{"compound": "BaAs", "space_group": "#194", "method": "PBEsol+D3", "remark": "doubtful: it includes the strain energy of another functional's geometry", "formation enthalpy [eV atom⁻¹]": -1.0}
{"compound": "Ag2NiPd9", "space_group": "#123", "system": "with the lattice vectors of Pd9NiIn2", "method": "DFT-PBEsol", "magnetization M [μB/atom]": 0.1}
{"compound": "SnCaCl4", "space_group": "#12", "method": "r2SCAN+rVV10", "mean atomic volume [A^3/atom]": 28}
{"compound": "Zn5S2Se2Te", "space_group": "#2", "method": "PET-OMAD-S (machine-learned potential)", "remark": "without LO-TO splitting", "highest optical phonon frequency at Γ [cm⁻¹]": 263}
{"compound": "alpha-WCl6", "system": "applied [1-100]–[11-20] shear of +6.75%", "method": "rev-vdW-DF2", "remark": "doubtful", "hole eff. mass (directional harmonic avg.) [m0]": 2.788}
{"compound": "MgAg2Cl2Br2", "space_group": "#65", "method": "DFT (r2SCAN)", "remark": "without LO-TO splitting", "highest optical phonon frequency at Γ [cm⁻¹]": 274}
{"compound": "Ru2MoNb3", "space_group": "#123", "system": "+1.5% uniaxial deformation along [001], cell otherwise fixed", "method": "DFT-PBEsol", "optical reflectance for 589 nm light [%]": 66.03, "refractive index at a wavelength of 589 nm": 4.108, "optical extinction coefficient at a wavelength of 589 nm": 4.720, "refractive index at a wavelength of 193 nm": 0.892, "optical extinction coefficient at a wavelength of 193 nm": 3.040}
{"compound": "Ca3PClBr2", "space_group": "#123", "method": "DFT (r2SCAN)", "mean atomic volume [A^3/atom]": 28}